{"formula": "F-adsorbed Al(111) (θ = 10.9 F/nm², initially adsorbate-free surface)", "case": "0.83 nm² surface cell", "xc": "r²SCAN+rVV10", "remark": "a rebuilt layer, which a real surface needn't reach; from a provisional projection", "initial-state average ICOHP of the back bonds to Al left unbroken, for surface Al that gains 1 added F neighbours [eV]": -1.93, "average back-bond ICOHP to Al after surface modification (unbroken bonds, surface Al with 1 added F) [eV]": -2.04}
{"formula": "rearranged model of F-containing a-Al2O3 with HF adsorbed at an areal density of 1.8 nm⁻²", "case": "1.11 nm² surface cell", "xc": "r²SCAN+rVV10", "remark": "a rebuilt layer, which a real surface needn't reach; from a provisional projection; one patch of a glass that a learned potential made", "initial-state average ICOHP of the back bonds to Al left unbroken, for surface O that gains 2 added H neighbours [eV]": -6.12, "back-bond strength as mean ICOHP after modification, intact O–Al bonds of surface O bonded to 2 added H [eV]": -4.67}